Task: estimate the DFT (LDA) result for LiTi2C [R3m].
Answer: electronic DOS in a window of about ±0.2 eV centered on the Fermi energy 0.860 states/eV per atom and average Fermi velocity 2.009 10⁵ m/s

Task: estimate the DFT (r2SCAN) result for Mg2Ag6B [Fm-3m] (on the lattice of Mg2Pt6B).
Answer: electronic DOS in a window of about ±0.2 eV centered on the Fermi energy 0.227 states/eV per atom

Task: estimate the DFT-PBEsol result for InGa [P2_1/m].
Answer: electronic DOS in a window of about ±0.2 eV centered on the Fermi energy 0.420 states/eV per atom, average Fermi velocity 11.38 10⁵ m/s, direction-averaged ω_p 10.43 eV and product of resistivity and electron mean free path, averaged over directions 6.784 10⁻¹⁶ Ω m²

Q: What does r2SCAN+SOC give for Nb3Au [Pm-3n] (-1.5% biaxial strain in the (111) plane)?
A: The electronic DOS in a window of about ±0.2 eV centered on the Fermi energy is 1.336 states/eV per atom, the E_strained − E_unstrained is 4.926 meV per atom and the avg. in-plane stress (+ = tension) is -3.231 GPa.

Task: estimate the hybrid DFT (HSE06) result for Li2AgSn [Fm-3m] (on the lattice of Rh2AgSn).
Answer: electronic DOS in a window of about ±0.2 eV centered on the Fermi energy 0.229 states/eV per atom and average Fermi velocity 12.61 10⁵ m/s

Task: estimate the DFT-PBEsol result for Cu3SbSe4 [P-43m] (on the lattice of Cu3AsSe4).
Answer: electronic DOS in a window of about ±0.2 eV centered on the Fermi energy 0.308 states/eV per atom

Task: estimate the AM05 result for Pt3Pd [I4/mmm] (+1.5% biaxial strain in the (001) plane).
Answer: electronic DOS in a window of about ±0.2 eV centered on the Fermi energy 1.762 states/eV per atom, average Fermi velocity 3.077 10⁵ m/s, E_strained − E_unstrained 4.114 meV per atom and avg. in-plane stress (+ = tension) 2.924 GPa

Task: estimate the DFT (r2SCAN) result for Mo5As2P3 [P-6m2].
Answer: electronic DOS in a window of about ±0.2 eV centered on the Fermi energy 0.432 states/eV per atom